Calculated properties

Task: estimate the r2SCAN meta-GGA result for Yb3Ag2HgGe3 (space group Ima2).
Answer: density ρ 10.08 g/cm³, mean nearest-neighbour distance 2.818 angstrom, length of lattice vector a 8.538 angstrom, b-axis length 12.46 angstrom and lattice parameter c 7.148 angstrom

Q: What does HSE06 hybrid DFT give for Na4WO5 (space group I4)?
A: The density ρ is 4.630 g/cm³, the mean nearest-neighbour distance is 2.023 angstrom, the length of lattice vector a is 7.128 angstrom, the lattice parameter c is 5.022 angstrom and the average of the 5 shortest interatomic distances from the Na site is 2.392 angstrom.

Q: What does r2SCAN meta-GGA give for monoclinic Ni3GeSe4 (space group Pc)?
A: The density ρ is 5.951 g/cm³, the mean nearest-neighbour distance is 2.307 angstrom, the length of lattice vector a is 6.633 angstrom, the b-axis length is 7.665 angstrom, the lattice parameter c is 6.574 angstrom and the lattice angle β of the conventional cell is 109.5 degrees.

Task: estimate the rev-vdW-DF2 result for monoclinic InHCl2 (space group P21/m).
Answer: density ρ 2.954 g/cm³, mean nearest-neighbour distance 1.947 angstrom, b-axis length 4.607 angstrom, lattice parameter c 10.68 angstrom, lattice angle β of the conventional cell 99.96 degrees and average of the 9 shortest interatomic distances from the In site 3.272 angstrom

Task: estimate the DFT (PBEsol) result for cubic CeIr3B (space group Pm-3m).
Answer: density ρ 16.06 g/cm³, mean nearest-neighbour distance 2.286 angstrom, length of lattice vector a 4.221 angstrom and average of the 2 shortest interatomic distances from the Ir site 2.111 angstrom

Task: estimate the r2SCAN meta-GGA result for cubic Ti6IrNi (space group Pm-3).
Answer: density ρ 7.309 g/cm³, mean nearest-neighbour distance 2.521 angstrom, length of lattice vector a 4.963 angstrom and average of the 12 shortest interatomic distances from the Ni site 2.764 angstrom

Task: estimate the r2SCAN meta-GGA result for monoclinic CaBiTe2Br (space group C2/m).
Answer: density ρ 5.257 g/cm³, mean nearest-neighbour distance 2.957 angstrom, length of lattice vector a 15.04 angstrom, b-axis length 4.377 angstrom, lattice parameter c 11.27 angstrom and lattice angle β of the conventional cell 95.62 degrees

Task: estimate the r2SCAN meta-GGA result for rhombohedral Rb3K2AuSb2 (space group R-3m).
Answer: density ρ 4.150 g/cm³, mean nearest-neighbour distance 3.275 angstrom, length of lattice vector a 6.075 angstrom, lattice parameter c 29.10 angstrom and average of the 2 shortest interatomic distances from the Au site 2.663 angstrom

Q: What does r2SCAN meta-GGA give for monoclinic Ti4Ga2S (space group C2/m)?
A: The density ρ is 5.372 g/cm³, the mean nearest-neighbour distance is 2.379 angstrom, the length of lattice vector a is 10.37 angstrom, the b-axis length is 3.471 angstrom, the lattice parameter c is 7.422 angstrom and the lattice angle β of the conventional cell is 122.8 degrees.

Task: estimate the r2SCAN meta-GGA result for VTaMoIr (space group F-43m).
Answer: density ρ 14.26 g/cm³, mean nearest-neighbour distance 2.699 angstrom, length of lattice vector a 6.234 angstrom and average of the 8 shortest interatomic distances from the V site 2.699 angstrom

Q: What does r²SCAN+D3(BJ) give for monoclinic CrV2S6 (space group C2/m)?
A: The density ρ is 3.790 g/cm³, the mean nearest-neighbour distance is 2.278 angstrom, the length of lattice vector a is 14.99 angstrom, the b-axis length is 3.126 angstrom, the lattice parameter c is 6.945 angstrom and the lattice angle β of the conventional cell is 111.2 degrees.

Q: What does r2SCAN meta-GGA give for Al3ScO6 (space group R-3)?
A: The density ρ is 3.810 g/cm³, the mean nearest-neighbour distance is 1.871 angstrom, the length of lattice vector a is 8.301 angstrom, the lattice parameter c is 9.725 angstrom and the average of the 6 shortest interatomic distances from the Al site is 1.976 angstrom.

Task: estimate the DFT (PBEsol) result for hexagonal Mn3ZnC2 (space group P63/mmc) (collinear AFM, moments changing sign from one (11-20) plane to the next).
Answer: density ρ 7.151 g/cm³ and mean nearest-neighbour distance 2.035 angstrom

Q: What does HSE06+D3 give for rhombohedral BiInTe3 (space group R3m)?
A: The density ρ is 7.136 g/cm³, the mean nearest-neighbour distance is 2.988 angstrom, the length of lattice vector a is 4.309 angstrom, the lattice parameter c is 30.68 angstrom and the average of the 6 shortest interatomic distances from the In site is 3.005 angstrom.

Task: estimate the DFT (PBEsol) result for rhombohedral BaCoNi3O8 (space group R-3m).
Answer: density ρ 4.947 g/cm³, mean nearest-neighbour distance 1.934 angstrom, length of lattice vector a 5.620 angstrom, lattice parameter c 18.42 angstrom and average of the 6 shortest interatomic distances from the Ba site 2.667 angstrom

Task: estimate the HSE06 hybrid DFT result for Cu2GeSn3O6 (space group Cm).
Answer: density ρ 5.650 g/cm³, mean nearest-neighbour distance 1.993 angstrom, length of lattice vector a 13.91 angstrom, b-axis length 5.396 angstrom, lattice parameter c 5.165 angstrom and lattice angle β of the conventional cell 98.69 degrees